First-principles data

At the LDA level, 2H-carborundum (starting from the wurtzite structure) (remark: doubtful: it includes the strain energy of another functional's geometry) shows a ΔE relative to P3m1 of 2.39 meV per atom.